Computed values

With GGA-PBEsol, we obtain for a film, in (001) orientation, of CoPd (~9 Å thick ({311} of the parent cubic lattice)) a WF of 4.89 eV.
With GGA-PBEsol, we obtain for MgSi (010) (P-1, triclinic) (slab thickness = 17.3 Å) a WF of 3.18 eV.
Calculations on an atomically thin sheet of MoSSe (P63mc, hexagonal) (4-layer stack) with r²SCAN (remark: doubtful) yield a WF of 6.00 eV.
Calculations on an atomically thin sheet of W2NbS4Se2 (Cm, monoclinic) (1L) with PBE+D3(BJ) yield a WF of 5.56 eV.
With PBE+D3(BJ), we obtain for an atomically thin sheet of 4Hb-tantalum diselenide (P63/mmc, hexagonal) (1L) a WF of 4.64 eV.
Calculations on CsCl-type LaHg (110) (Pm-3m, cubic) (slab thickness = 11.1 Å) with GGA-PBEsol yield a WF of 1.99 eV.
With GGA-PBE, we obtain for PdPtSbI (11-20) (P3m1, trigonal) (slab thickness = 6.3 Å) a WF of 4.67 eV.
Calculations on the (110) surface of TaNbC2 (P4/mmm) (8.9 Å film) with GGA-PBEsol yield a WF of 3.66 eV.